Calculated properties

Cs3Rb2NpO6 (space group C2/m) / r2SCAN shifted to the HSE06 gap+SOC / onset of direct absorption at 1 per μm 3.43 eV / theoretical onset above band gap 0.49 eV / onset of direct absorption at 10 per μm 4.60 eV / direct absorption at 589 nm 0.00 per μm / efficiency of an ideal solar cell 0.5 μm thick by direct absorption 2.3 %
orthorhombic CsPd₂Cl₅ (space group Pnma) / r2SCAN+SOC / valence spin splitting 0.00 meV / valence spin splitting coefficient α 0.00 eV Å / conduction spin splitting 0.00 meV / conduction spin splitting coefficient α 0.00 eV Å